First-principles data

Ir(111) with a terrace Cl density of 1.0 per nm², etch step *IrCl2 + *Cl → IrCl3(g) (the Ir is an adatom, and takes Cl from the terrace), simulation cell with a 1.02 nm² cross-section parallel to the surface / r²SCAN+rVV10 (remark: not checked against measurements; a lower path may exist; a structure isn't fully relaxed; other bonds change too) / ΔE‡ relative to the initial state 0.49 eV / E_a,rev (from the adsorbed products) 0.08 eV
SiH/NbSi2(10-12) adlayer system with Si termination, 1.53 nm² of surface per periodic cell / rev-vdW-DF2 / Φ at 0.7 adsorbates per nm² 4.92 eV / mean net charge per adsorbate from Bader analysis, coverage 0.7 per nm² -0.19 e / Φ at 2.0 adsorbates per nm² 4.78 eV / mean net charge per adsorbate from Bader analysis, coverage 2.0 per nm² -0.17 e / Φ at 3.9 adsorbates per nm² 4.69 eV / mean net charge per adsorbate from Bader analysis, coverage 3.9 per nm² -0.20 e
amorphous gallium zinc oxide with an atomic Ga:Zn ratio of 1:1, Ga atom (with a share of the trapped electrons; neighbours O at 1.82, 1.90 and 1.90 Å; nearest metal Ga at 2.36 Å; 1.72 Å from the defect) at an O vacancy (charge 0; the missing O was bonded to 3 Ga; nearest metals Ga at 1.5 Å, Ga at 1.7 Å, Ga at 2.7 Å, Zn at 3.1 Å and Zn at 3.2 Å) / LAK on r²SCAN geometries (remark: such values missed their lab check; a learned potential made the glass) / ⁷¹Ga NMR quadrupolar coupling parameter C_Q -19.6 MHz / quadrupolar asymmetry 0.03
coincidence interface of Mo(110) with two sheets of graphene, commensurate 16:22 surface cells, θ = 6.2°, ε(graphene) = -0.1%, -2.6% / r²SCAN+rVV10 (remark: not checked against measurements; an idealized interface; a lower structure may exist; its electronic or magnetic state is unsure) / W_cl inside Mo (interfacial Mo layer stays attached) 6.68 J/m²
exchange reaction WCl6(g) + BH3(g) → WHCl5(g) + BH2Cl(g) / PW6B95-D3(BJ)//ωB97X-D3(BJ) (remark: not checked against measurements) / enthalpy change from reactants to products at 298 K -14.6 kJ mol⁻¹
interstitial H in amorphous In-Ga oxide (In:Ga = 2:1), charge -1, as a hydroxyl whose O is bonded to In at 2.17 Å, In at 2.21 Å, In at 2.34 Å, with the next O 1.62 Å from H / DFT (r2SCAN) (remark: a learned potential made the glass; this method's wavenumbers just missed their lab check) / O-H stretching frequency in the harmonic approximation 2918 cm-1 / O–H bond length 1.007 Å / Bader net charge on hydrogen 0.61 e
InGaZnO4 with an amorphous structure, O atom (neighbours In at 2.13 Å (which has 5 O), Ga at 2.17 Å (5 O), In at 2.21 Å (5 O), In at 2.25 Å (6 O); 2.35 Å from the defect) at an O vacancy (charge +2; the missing O was bonded to 3 In and 1 Zn; nearest metals In at 2.2 Å, In at 2.4 Å, Zn at 2.5 Å, In at 2.5 Å and Zn at 3.1 Å), broadening width 1 eV, energies corrected to reproduce the experimental peak in ZnO / LAK with a full core hole on r²SCAN geometries (remark: such values missed their lab check; a learned potential made the glass) / oxygen K-edge photoabsorption onset (defined by σ reaching 0.25 Mb) 531.26 eV / centre of gravity of the oxygen K-edge X-ray absorption spectrum over 528–548 eV 538.12 eV / location of the 1st of 2 maxima in the O K-edge absorption cross-section 532.3 eV / hν at the 2nd of 2 O K-edge absorption maxima 538.9 eV
vapor-phase conversion of RhCl(CO)2 into RhH(OH)Cl(CO)2 via H2O oxidative addition / PW6B95-D3(BJ)//ωB97X-D3(BJ) (remark: the same calculation in ωB97M-V missed its lab check on activation energies) / enthalpy of activation at 298 K (singlet pathway, from separated reactants) 75.7 kJ mol⁻¹
CHCHC(O)CHCHCCH/Mo(110) adsorption system / rev-vdW-DF2 (remark: this method missed its lab check) / formation energy w.r.t. CH4(g) + H2O(g) + H2(g) 4.39 eV
the third intermediate in the aqueous cleavage of the Si-O bond of SiF3-OSi(OH)F2 (a cluster model of SiO2) by F⁻, 3 further explicit waters, etchant at 1 mol/L, associative path; at this point: adduct / ωB97M-V/SMD//B3LYP-D4 / Wiberg bond order (WBO) of the silicon–oxygen bond to the leaving group 0.20 / central Si atomic charge (IAO) 2.00 e / charge of the departing O atom in the intrinsic atomic orbital basis -0.89 e
Sn(O)H → SnH + O (gas phase) / ωB97M-V//ωB97X-D3(BJ) (remark: not checked against measurements) / bond strength (BDE, 0 K) 3.52 eV
clean W(110), reaction Mo(NMe2)4 → Mo(NMe2)3* + NMe2* (Mo(NMe2)4 = tetrakis(dimethylamido)molybdenum) at a full inhibitor layer of butanethiol (bound by BuSH → C4H9* + S* + ½ H2; 2.7 per nm²), cell footprint 1.48 nm², gas pressure set to 10 Pa / transition-state theory on optB88-vdW//r²SCAN+rVV10 (remark: not checked against measurements; an unconfirmed saddle; the inhibitors move aside, over an unknown barrier; with estimated vibrations) / log10 k_fwd (k_fwd in s⁻¹, adsorbed reactant) at 250 °C -4.6
parallel-aligned InSe homobilayer with AbbA-BccB stacking order, ε_biaxial = -2%, registry given bottom first, anions in caps / optB86b-vdW (remark: not checked against measurements) / dipole potential step (upper vacuum relative to lower vacuum) -15.5 mV / ω_shear (rigid layers) 12.4 cm-1 / layer-breathing phonon frequency with the layers treated as rigid 22.8 cm-1 / change in average atomic-site electrostatic potential from the bottom layer to the top layer -14.9 mV
the product complex of the gas-phase ligand exchange Ga(CH3)3 + Zn(C2H5)2 → Ga(C2H5)(CH3)2 + Zn(C2H5)(CH3), singlet / ωB97X-D3(BJ) / r_Zn–C (bond formed during the reaction) 1.99 Å / MBO(Zn–C) for the bond formed during the reaction 0.94
amorphous gallium zinc oxide with an atomic Ga:Zn ratio of 2:1, O atom (bonded to 2 Ga and 2 Zn; 2.88 Å from the defect) at an O vacancy holding one H (charge +1; as H on metal; the missing O was bonded to 2 Ga and 1 Zn; nearest metals Ga at 1.8 Å, Zn at 2.0 Å, Ga at 2.5 Å, Zn at 3.1 Å and Ga at 3.3 Å) / HSE06 on r²SCAN geometries (remark: such values missed their lab check; a learned potential made the glass) / ¹⁷O quadrupolar coupling constant C_Q 4.48 MHz
clean Ru(0001), bis(cyclopentadienyl)dimethylhafnium adsorbed, cell footprint 1.01 nm², gas pressure set to 10 Pa / transition-state theory on rev-vdW-DF2//r²SCAN+rVV10 (remark: this method missed its lab check on desorption) / log10(equilibrium coverage) of the molecularly adsorbed species at 250 °C, as a fraction of sites and with reactions neglected 0.0